Computed values

## Hf4CoIr3Sb4 in P-43m, no. 215, -3% uniaxial strain along [111]
MACE-MPA-0 (machine-learned potential) results
ΔE vs. the undeformed cell: 10.13 meV atom⁻¹
uniaxial stress (tension positive): -5.277 GPa

## orthorhombic nickel monogermanide in Pnma, no. 62, +2% biaxial strain in the (001) plane, other dimensions held
MACE-MPA-0 (machine-learned potential) results
ΔE vs. the undeformed cell: 9.504 meV atom⁻¹
mean in-plane stress (negative in compression): 5.253 GPa